DFT results

[HSE06] tetragonal LiAsF6 (No. 84): theoretical Eg (direct) = 8.37 eV
[r2SCAN] trigonal RbNaThF6 (No. 147): E_f = -3.87 eV atom⁻¹
[r2SCAN] orthorhombic PtRhF5 (No. 74): E_f = -1.49 eV atom⁻¹
[r2SCAN] (100) monoclinic HfZr2 surface (No. 12): surface energy σ = 1.90 J m-2
[r2SCAN+rVV10] cubic K2TiTeO6 (No. 225): crystallographic density Dx = 4.91 g cm⁻³, E_hull (compound itself excluded from the hull) = -20 meV/atom, atomization energy per atom = 4.81 eV atom⁻¹
[PBEsol with the dimer method] Tl knocked out of AlAs: activation energy for return = 0.0702 eV
[HSE06] orthorhombic BiBO3 (No. 62): theoretical band gap Eg = 4.88 eV
[PET-MAD, by classical dynamics] monoclinic Cu2ZrGeS4 (No. 6), element: Cu, temperature: 600, vacancies: 0: Arrhenius activation energy of Cu diffusivity in the defect-free lattice from MD with a universal interatomic potential = 0.44 eV
[r2SCAN+rVV10] LiTi2S4 (P3m1): E_f = -1.60 eV atom⁻¹
[r2SCAN+rVV10] (001) tetragonal HfAu2 surface (No. 139): work function = 5.36 eV
[PBE] MnP-type MoAs (No. 62): E_f = -0.23 eV atom⁻¹
[r2SCAN+rVV10] (0001) rhombohedral Y3Rh2 surface (No. 148): surface energy σ = 1.32 J m-2
[r2SCAN+rVV10] (10-10) hexagonal CeAsH surface (No. 194): VBM depth below vacuum = 4.44 eV
[HSE (25% exact exchange in Si, 33% in Ge) defect energies with mass action] 720 °C-grown Ge with 10^20.27/cm³ Ga doping: log₁₀(p/cm⁻³) = 20.27
[r2SCAN] Ti6N2H (P-31m), (11-21) surface: surface energy σ = 1.98 J m-2
[r2SCAN] orthorhombic AcPdGa3 (No. 63): magnetic moment per atom = 0.00 Bohr magnetons per atom
[PET-MAD, on a structure that it relaxed and DFT didn't] (001) tetragonal Pd7InPo2 surface (No. 99): MLIP adsorption energy E_ads of C at the MLIP-relaxed geometry = 3.81 eV, MLIP adsorption energy of CO (MLIP-relaxed structure) = -0.99 eV, ΔE_C* − ΔE_CO* (ML potential, structure optimized with the same potential) = 4.80 eV
[our DFT code (r2SCAN)] 4H polytype of SiC containing 10^19.5 Al atoms/cm³ and 10^19 N atoms/cm³ as dopants after growth at 1800 °C with anion share 0.7: log₁₀(p/cm⁻³) = 18.39, acceptor ionization energy EA = 0.160 eV, log10 of the solubility limit in cm⁻³ = 20.26, chemical-potential supersaturation = -0.390 eV
[VASP (LDA)] heavily phosphorus-doped surface layer (4×10²⁰ cm⁻³, initially 20 nm deep) in silicon with 1×10¹⁸ cm⁻³ background gallium after 0.003 s of diffusion at 1250 °C: junction movement during drive-in = 8.44 nm, R_sheet = 226 Ω/sq, profile abruptness at Xj = 1.07 nm/decade, active surface dopant concentration Ns = 35.4 10¹⁹ cm⁻³
[r2SCAN+rVV10] orthorhombic MgInCl3 (No. 62): crystallographic density Dx = 3.26 g cm⁻³, E_hull (compound itself excluded from the hull) = 31 meV/atom, atomization energy per atom = 3.39 eV atom⁻¹
[r2SCAN] orthorhombic Gd3Pt (No. 62) (remark: the magnetic order is undecided): largest atomic magnetic moment = 7.28 μ_B, saturation magnetization = 2.40 T, Fermi-level spin polarization magnitude = 19 %, min(E_non-FM) − EFM = 3 meV per magnetic atom
[r2SCAN] monoclinic Mg4PtO6 (No. 12): E_f = -2.34 eV atom⁻¹
[r2SCAN] tetragonal CdBeSiSe4 (No. 82): volume per atom = 23.5 Å³/atom
[r2SCAN+rVV10] (11-20) hexagonal BaPt2 surface (No. 191): work function = 3.52 eV
[PBEsol with the dimer method] atom of indium dislodged from its site in a GaAs lattice held at +2% strain: activation energy for return = 0.216 eV
[our DFT code (PBEsol)] AlN: AlN with 1 C and 2 O added, and 2 N removed, in charge state −2, structure 93e3a3: energy relative to the initial configuration = -1.34 eV
[r2SCAN] (111) cubic MgNi2 surface (No. 227), different surface termination: surface energy σ = 1.86 J m-2
[r2SCAN] orthorhombic YNiB4 (No. 65), hydrogen interstitial defect (H_i): binding energy of a single interstitial H atom = -0.98 eV, relaxation volume of one H interstitial = 2.6 Å3, ΔM_tot of the cell on adding one H atom = 0.00 μ_B
[r2SCAN+rVV10] BaRh2Sb2 (I4/mmm): crystallographic density Dx = 7.96 g cm⁻³, electronic density of states at the Fermi level N(EF) = 0.677 per eV per atom
[our DFT code (PBEsol)] Si: the Si(001) surface with 1 As, 2 B and 1 H added, structure 76010d: energy relative to the initial configuration = -0.14 eV
[r2SCAN+rVV10] (001) monoclinic TlAg2AuTe2 surface (No. 12): surface energy σ = 0.33 J m-2
[r2SCAN] (10-12) hexagonal AcPdP surface (No. 194): work function = 2.88 eV